Calculated properties

* B2 iron monosilicide: the RPA on formation and cohesion (on PBE's orbitals) formation energy by the RPA -0.28 eV per atom, cohesive energy by the RPA 4.53 eV per atom [expt.: FeSi (P213): formation enthalpy -18.8 kcal/mol (293 K, aluminium solution calorimetry)]
* MgTiH$_{4}$ [R-3m, No. 166]: the RPA on formation and cohesion (on PBE's orbitals) formation energy by the RPA -0.31 eV per atom, cohesive energy by the RPA 2.84 eV per atom
* cubic perovskite CaNiH$_{3}$: the RPA on formation and cohesion (on PBE's orbitals) formation energy by the RPA -0.39 eV per atom, cohesive energy by the RPA 2.89 eV per atom